Co3Al2Ge2 (space group Immm), (100) surface by r2SCAN meta-GGA → workfunction 4.80 eV